Computed values

1. Cr7Ge in Pm-3, cubic, -1% biaxial strain in the (111) plane: PBEsol volume 11 Å^3/atom
2. Ge3S4SeTe, atomically thin sheet, on the lattice of Sn3TeSeS4: HSE06@PBE calculated band gap 0.9 eV
3. BaHfAsPO8 in Cm, +0.8% biaxial strain in the (100) plane: mBJ (remark: doubtful) hole effective mass mh* harmonically averaged over directions 6.022 m_0
4. NbSe3TeZr in Pm, monoclinic, +3% biaxial strain in the (001) plane: r²SCAN density of states within about 0.4 eV of the Fermi energy 0.565 states/eV per atom